Calculated properties

Crystal  Space group  Case  Functional  d_min(S-Si) [angstrom]  d_min(S-Ta) [angstrom]  Distance from S to the nearest ideal Si lattice site (vacant) [angstrom]
TaSi2  P6222  sulfur interstitial, ground-state configuration, S substitutes on the Si sublattice and kicks the Si atom out, 3 Si + 4 Ta nearest neighbours, Si atoms displaced from ideal positions  r2SCAN  2.14  2.44  0.67